Simulation summary

RhSn₄ [No. 68]; r²SCAN; calculated density 8.26 g/cm³; energy relative to competing phases 41 meV/atom; energy of cohesion 3.90 eV/atom; DOS at E_F 0.40 per eV per atom
K₃SbI [No. 12]; r2SCAN+rVV10; volume per atom 43.8 Å³/atom
SnS₂ [No. 227]; HSE06; calculated electronic band gap 2.02 eV; vs experiment: SnS2 (CdI2 type, berndtite, P-3m1): band gap = 2.2 eV
Ag₃SBr [No. 155]; r²SCAN; volume per atom 22.9 Å³/atom
Pt5AlP [P4/mmm]; r²SCAN; volume per atom 14.9 Å³/atom
Rh grown at 25 ML/s on Rh(100) held at 750 K; VASP (PBE); surface diffusion barrier on terraces 0.800 eV; activation energy for step descent 1.03 eV; log10 of the island density in cm⁻² 12.47; proportion of seed left uncovered after 1 monolayers 24.0 %; atoms exchanged into the seed 0.0 %
EuNiSi2 [Cmcm]; r²SCAN; volume per atom 17.2 Å³/atom
InSe:Cd ([Cd] = 10^17.35 cm⁻³, growth temperature 650 °C, anion share 0.85); our DFT code (r2SCAN); common logarithm of the number of holes per cubic centimeter 17.24; log10 of the compensating charge density in e/cm³ 15.32; log10 of the solubility limit in cm⁻³ 17.98; μ − μ_sat -0.141 eV
Si: the Si(001) surface with 2 Br and 1 H added, and 2 Si removed, structure 7f1b06; our DFT code (PBEsol); ΔE vs. initial structure 0.40 eV
HfNi₂Si₂ [No. 139]; PBEsol; enthalpy of formation -0.83 eV/atom
double perovskite Cs2NaScCl6 [Fm-3m]; r2SCAN+rVV10; enthalpy of formation -2.48 eV/atom
HfSnO4 [Cmmm]; r2SCAN+rVV10; electron density-of-states effective mass 0.37 mₑ; electron effective mass in the lightest direction 0.34 mₑ; heaviest principal electron mass 0.43 mₑ; interband spacing to the next-higher band at the electron band edge 2.00 eV; DOS effective mass m_d* for holes 1.76 mₑ; lowest hole effective mass in any crystal direction 1.70 mₑ
Rh₃Ir₂Sn₂P [No. 107]; r²SCAN; enthalpy of formation -0.09 eV/atom
PrFe2P2 [I4/mmm], (001) surface; RPBE (remark: on the Pr side of (001), nearest to P); RPBE energy of N₂ fragments coadsorbed on neighboring sites -1.99 eV
Bi₂ThO₄Cl₂ [No. 139]; r2SCAN+D4, averaged at 300 K; avg. m_h* 1.00 mₑ
Cd(OH)₂ (0001) surface [No. 164]; r2SCAN+rVV10; ionisation energy 4.53 eV
AgGaTeS [No. 25]; r2SCAN+rVV10; calculated density 5.51 g/cm³; energy relative to competing phases 85 meV/atom; energy of cohesion 3.32 eV/atom
inverse perovskite Ba₃PbO (1 1 0) surface [No. 221]; r2SCAN+rVV10; specific surface energy 0.64 J/m²
B₄O₅S [No. 1]; a learned potential, harmonic, on a structure that the potential relaxed and DFT didn't; wavenumber of the lowest-lying q = 0 optical phonon computed with an ML potential (negative for an unstable mode) 100 cm⁻¹; highest Γ-point phonon frequency without LO-TO splitting (machine-learning potential) 1497 cm⁻¹; lowest vibrational wavenumber among modes that double the unit cell (machine-learned force field, negative when imaginary) 19 cm⁻¹; most negative phonon frequency (MLIP, 0 if no imaginary modes) 0 cm⁻¹; MLIP maximum phonon frequency 1575 cm⁻¹; average phonon frequency from a machine-learning interatomic potential 669 cm⁻¹
LaRu₂SiN [No. 63]; PBEsol; total magnetic moment per atom 0.00 μ_B/atom
Ag2PdO2 [Immm]; r2SCAN+rVV10; enthalpy of formation -0.34 eV/atom
Ti₃Ta₂Ga₂C₄ [No. 166], Heᵢ; r²SCAN; He–host binding energy for a single guest atom -1.16 eV; relaxation volume of one He interstitial 1.7 Å³; change in total magnetic moment of the cell on adding one He atom 0.00 Bohr magnetons
YHf₂W₆ [No. 164]; PBE; enthalpy of formation -0.05 eV/atom
TiAs2-type HfSb₂ (1 0 0) surface; r²SCAN; specific surface energy 0.86 J/m²
Cs₂HfO₃ [No. 63]; HSE06; calculated smallest direct gap 5.40 eV; calculated density 6.27 g/cm³; energy relative to competing phases -59 meV/atom
GeMe2(OMe)2, 200 °C; B3LYP-D3(BJ) saddle energies with OrbMol vibrations in transition-state theory; decimal logarithm of the selectivity in favour of oxide 2.74
fourfold vacancy beside Al in HfO2 at Δμ(O) = −3 eV; HSE06; lattice relaxation energy for the first electron 1.42 eV; E_opt of the first trapped electron 3.11 eV
LaMg₂Pd (1 1 2) surface [No. 63]; r2SCAN+rVV10; specific surface energy 1.10 J/m²
ThIrGe₃ [No. 65]; r2SCAN+rVV10; total magnetic moment per atom 0.00 μ_B/atom
Eu2SeF2 [I4/mmm]; r²SCAN; weighted surface energy γ̄ (Wulff shape) 0.59 J/m²; flatness of the Wulff polyhedron 1.15; elongation of the equilibrium crystal shape 1; sphericity Ψ of the equilibrium particle shape 0.91; E_f of a 5 nm nanoparticle -3.245 eV/atom
Si with 7×10¹³ cm⁻³ B at +0.42% strain; VASP (PBEsol) (remark: the next with an even envelope); energy difference between the ground state and the next level 26.1 meV
Sc₂Hf₄Si₃ [No. 140]; r²SCAN; total magnetic moment per atom 0.07 μ_B/atom